DFT results

Nb₂Cu [P6₃/mmc], under 5 GPa | r²SCAN | (V − V0)/V0: -2.626 %
Sr2OTe [P4/nmm], at 4 GPa | HSE06 | (V − V0)/V0: -7.032 %